Formula  Space group  Case  Method  Result
ruthenium cobalt palladium silicide (RuCo2PdSi8)  P4/mmm, tetragonal  P = 4 GPa  PBE  change in cell volume -2.433 %
ordered HfS1.75Se0.25  P3m1, trigonal  -  SevenNet-l3i5+D3(BJ) (machine-learned potential)  average volume per atom 22.2 Å3/atom